First-principles data

trigonal Ca4Sr2Ba (11-20) surface in P3m1, 10.0-Å-thick slab by DFT (r2SCAN) → mean distance to the nearest neighbour 4.002 Å, distance between the film's outermost nuclei 9.396 Å, shortest distance between two atoms 3.869 Å
tetragonal AuNi8 in I4/mmm, palladium substituting for nickel (next to 2 Au and 10 Ni), dopant: Pd, 4.17% by r2SCAN+rVV10 → density of states within about 0.4 eV of the Fermi level 1.153 states/eV per atom, spin polarisation near the Fermi level -75.05 %, net spin moment of the cell 17.89 μB, largest spin moment on one atom 0.843 μB
monoclinic CuPt5 (110) surface in C2/m, 10.7-Å-thick slab by HSE12s → computed band gap 0.0 eV
orthorhombic Ti5Hf5Ge6 in Amm2, neutral vacant hafnium site (next to 5 Ge, 5 Hf and 5 Ti), supercell size: 32 atoms by hybrid DFT (HSE06) → density of states within about 0.4 eV of the Fermi level 0.402 states/eV per atom
trigonal PoSbBr in P3m1 by DFT (LDA) → formation energy -0.5 eV/atom
tetragonal Ni2YbGe2 in I4/mmm, neutral boron at an interstitial site, supercell size: 25 atoms by AM05 → density of states within about 0.4 eV of the Fermi level 0.593 states/eV per atom
orthorhombic AlScCu2Sr2N2 in Imma by r2SCAN+D3(BJ)-ATM+SOC → density of states within about 0.4 eV of the Fermi level 0.243 states/eV per atom
orthorhombic Pt2Ta (110) surface in Immm, 11.4-Å-thick slab by hybrid DFT (HSE06) → density of states within about 0.2 eV of the Fermi level 0.369 states/eV per atom
orthorhombic Ni2ZrMg (010) surface in Amm2, 5.0-Å-thick slab by hybrid DFT (HSE06) → density of states within about 0.2 eV of the Fermi level 0.568 states/eV per atom
rhombohedral Cr2Ba3S6 in R-3c, neutral vacant chromium site (site 2 of 2), supercell size: 44 atoms by DFT (r2SCAN) (remark: not the ground state) → mean outward shift of the defect site's first shell of neighbours 0.161 Å, largest shift of a host atom 0.179 Å
hexagonal PtSc6Se2 in P-62m, neutral vacant scandium site (11-fold site), supercell size: 27 atoms by HISS → density of states within about 0.4 eV of the Fermi level 0.625 states/eV per atom
Hf3Ti2N5 in I4/mmm, neutral H interstitial, 50-atom cell by DFT (r2SCAN) → density of states within about 0.4 eV of the Fermi level 0.382 states/eV per atom
tetragonal NbCaGe in I4/mmm by DFT (r2SCAN) → density of states within about 0.4 eV of the Fermi level 0.583 states/eV per atom
Ba2Pt6BSb in R-3m, neutral Ba interstitial, 30-atom cell by DFT (r2SCAN) → density of states within about 0.4 eV of the Fermi level 0.363 states/eV per atom
Ca3Au8Sn3 in P-1 by vdW-DF2 → density of states within about 0.4 eV of the Fermi level 0.389 states/eV per atom
In7AlSb8 in Amm2, neutral Al-on-In antisite (site 2 of 4), 32-atom cell by hybrid DFT (HSE06) → computed widest gap near the Fermi level 0.529 eV, computed gap between filled and empty levels 0.529 eV
tetragonal Sn3GaSc2 (001) surface in I41/amd, 15.1-Å-thick slab by MACE-MPA-0 (machine-learned potential) → surface energy 0.9 J/m2
hexagonal AlGa2N2P in P63mc, antimony substituting for phosphorus, 1 out of 6 by DFT (r2SCAN) → substitution energy 2.8 eV
orthorhombic Zr2Hf6Ti in Amm2 by hybrid DFT (HSE06) → volume 22 Å³/atom
SrMg2InGe in I4mm, (100) surface, 9.1 Å film by DFT (LDA) (remark: doubtful) → density of states within about 0.2 eV of the Fermi level 0.416 states/eV per atom
Zn2Cu3Mg, film with its surfaces parallel to the (10-10) planes, thickness of about 11 Å, with substitution of the outermost Cu by Ag by DFT (r2SCAN) → work function 4.2 eV
rhombohedral Al4Ni2IrRu (11-20) surface in R-3m, 8.3-Å-thick slab by DFT (PBEsol) → surface energy 1.9 J/m2
tetragonal MnAg2GeS4 in I-4, neutral copper at an interstitial site, supercell size: 32 atoms by DFT (r2SCAN) (remark: doubtful) → net spin moment of the cell 0.333 μB, largest spin moment on one atom 4.259 μB
CdGa5Al5O16 in Cm, neutral O vacancy (site 4 of 12), 27-atom cell by DFT (r2SCAN) → mean outward shift of the defect site's first shell of neighbours -0.079 Å, largest shift of a host atom 0.108 Å